Simulation summary

Ru2Al3 (space group I4/mmm), aluminum-site beryllium, energetically preferred site among the inequivalent ones by DFT (r2SCAN) (remark: not checked against measurements) -> heat of solution of beryllium (references: bulk Be and bulk Al) 0.97 eV
amorphous In-Zn oxide (In:Zn = 1:1), Zn atom (bonded to 4 O; 3.40 Å from the defect) at an O vacancy (charge +2; the missing O was bonded to 1 In and 2 Zn; nearest metals Zn at 2.0 Å, In at 2.1 Å, Zn at 2.4 Å, Zn at 3.4 Å and Zn at 3.4 Å) by LAK on r2SCAN geometries (remark: such values missed their lab check; a learned potential made the glass; includes a lasting rearrangement of the glass) -> ⁶⁷Zn quadrupole coupling constant (C_Q) 23.8 MHz
Ru (space group P63/mmc), adsorbed atomic B on the (0001) surface, unreconstructed, with the A step (close-packed, with a square microfacet), on the vicinal (01-19) surface with terraces 10.5 Å wide on average, between A and B steps in turn, one B per 8.1 Å of step, with B at the step, in an fcc hollow, bonded to 2 Ru of the terrace and 1 Ru of the step's edge by DFT-PBEsol -> z − z(unrelaxed step edge) 1.20 Å, lateral offset from the unrelaxed step edge toward the lower terrace -1.61 Å, shortest boron-ruthenium distance 2.01 Å
TiN(111), with a full layer of NH in the places of the next N, reaction N-TiCl3* + N2H4 → N-TiCl2(NHNH2)* + HCl (co-reactant's ligand exchange; following N-H* + TiCl4 → N-TiCl3* + HCl; the grafted Ti is bonded to one N and two NH of the surface), 0.93 nm² cell by r2SCAN+rVV10 -> zero-point energy correction to the activation energy from the adsorbed state -0.17 eV, ZPE correction to the apparent activation barrier, measured from the separated reactants -0.10 eV, ΔZPE_ads before reaction 0.07 eV, ΔZPE of reaction (separated reactants → separated products) -0.13 eV
niobium disilicide (space group P6222), niobium-site cadmium by RPBE on r2SCAN geometries (remark: not checked against measurements) -> heat of solution of cadmium (references: bulk Cd and bulk Nb) 4.33 eV
MeSH adsorbed on bare monoclinic ZrO2(-111), molecularly adsorbed at 0.75 per nm² by ωB97M-V//r2SCAN+rVV10 (remark: not checked against measurements; at best metastable, as a reacted form is lower in r2SCAN+rVV10) -> adsorption energy (negative if bound) -1.02 eV
4H polytype of SiC (P6₃mc) with magnesium substituted for 2.78% of its silicon atoms (1.3×10²¹ dopants per cm³), neutral impurity under periodic boundary conditions, cubic-like (k) site surrounded by 4 C, site-symmetry group 3m, cell held at the undoped r2SCAN lattice, without spin-orbit coupling by LAK on r2SCAN geometries (remark: not checked against measurements; another form is close in energy, and other methods may prefer it) -> total spin moment per impurity 2 μ_B, local magnetization on Mg 0.06 μ_B, magnetic moment μNN on the neighbors of Mg 0.74 μ_B
adsorbed CH3CH(CH3)NC(CH3)N → adsorbed CH3CH(CH3)NCCH3 + adsorbed N on θ-CuAl2(101) with Al/Cu termination by harmonic transition-state theory on r2SCAN+rVV10//rev-vdW-DF2 (remark: the same calculation in rev-vdW-DF2 missed its lab check on barriers; the surface itself rearranges) -> log10 k_fwd (s⁻¹) at 200 °C -0.6, log10 k_fwd (s⁻¹) at 300 °C 1.5, log10 k_fwd (s⁻¹) at 400 °C 3.1
4H-silicon carbide, carbon–chlorine complex (C_Si–Cl_C), h site of C, k site of Si, net magnetization 1 μB in the +2 charge state and 0 μB in the +1 charge state, +2 charge state in a metastable structure by DFT (r2SCAN) -> ΔQ in the one-dimensional configuration coordinate diagram (+2/+1) 1.10 amu^½ Å, maximum displacement of any atom between the q = +2 and q = +1 geometries 0.21 Å
chlorinated α-Al2O3(0001), 5.1 Cl (terminal) and 5.1 OH (bridging) per square nanometre, reaction O-H* + TiCl4 → O-TiCl3* + HCl (first ligand exchange), 1.37 nm² supercell by r2SCAN+rVV10 (remark: not checked against measurements) -> pre-reaction adsorption energy (negative = energetically favorable) -0.27 eV, E_rxn (non-interacting reactants to non-interacting products) 1.72 eV, ΔE_rxn (separated reactants → separated products, best site found) 1.31 eV, reaction energy ΔE from non-interacting reactants to adsorbed products, desorption not included 1.52 eV, desorption energy of the gas-phase product 0.20 eV
amorphous In-Zn mixed oxide with a molar In-to-Zn ratio of 1:2, O vacancy (charge +2) by DFT (r2SCAN) (remark: not checked against measurements; a learned potential made the glass; with the core hole its sign may differ; some sites aren't minima in HSE06; some sites include a lasting rearrangement of the glass) -> 1σ scatter of initial-state O 1s core-level binding-energy shifts over 31 sites, each averaged over the O within 4 Å of the defect, with respect to the same atoms in the defect-free structure 0.12 eV
polar orthorhombic (Pca21) Hf0.5Zr0.5O2 with La on 6.25% of the cation sites and Ta on 6.25% of the cation sites, on a (001) polar-phase template at -2% epitaxial strain, in its own energetically favored orientation, one Hf14Zr14La2Ta2O64 quasirandom configuration by DFT-PBEsol (remark: not checked against measurements) -> smallest pseudocubic lattice constant 4.970 Å, pseudocubic lattice parameter bpc, with apc ≤ bpc ≤ cpc 5.158 Å, longest pseudocubic lattice constant 5.285 Å
zinc-blende InP (space group F-43m), In on P's site, net spin 2 μB at charge +2 and 3 μB at charge +1 by hybrid DFT (HSE06) (remark: the spin is unsure) -> ΔQ in the one-dimensional configuration coordinate diagram (+2/+1) 4.54 amu^½ Å, maximum displacement of any atom between the q = +2 and q = +1 geometries 0.27 Å
amorphous In-Zn mixed oxide with a molar In-to-Zn ratio of 2:1, O atom (neighbours Zn at 1.94 Å (which has 4 O), Zn at 1.95 Å (4 O), Zn at 1.96 Å (4 O), Zn at 1.97 Å (4 O); 2.59 Å from the defect) at an O vacancy holding one H (charge +1; as H on metal; the missing O was bonded to 2 In and 2 Zn; nearest metals Zn at 2.2 Å, Zn at 2.3 Å, In at 2.3 Å, In at 2.6 Å and In at 3.0 Å) by DFT (r2SCAN) (remark: not checked against measurements; a learned potential made the glass; without the cell's charged background, about 0.2 eV higher per unit of positive charge; with the core hole its sign may differ) -> initial-state ΔBE(O 1s) vs. the O mean in the defect-free film 0.40 eV, defect-induced initial-state shift in the O 1s binding energy of the same atom 0.45 eV
gas-phase ion-pair formation e⁻ + LaPhCl2 → LaPhCl⁺ + Cl⁻ + e⁻ by CCSD(T)//ωB97X-D3(BJ) (remark: not checked against measurements) -> thermodynamic threshold energy at 0 K 7.06 eV
polar orthorhombic (Pca21) HfO2 with Sc on 12.5% of the cation sites and Mo on 6.25% of the cation sites, zero stress, single Hf26Sc4Mo2O64 SQS cell, homogeneous polarization switching with polar and spacer layers interchanged by r2SCAN+rVV10 (remark: not checked against measurements) -> energy of the switched state referenced to the as-built state, dopants staying on the same sites 1.4 meV per formula unit, ferroelectric polarization Ps along c, half of the total reversal 2P_s 49.4 μC cm⁻²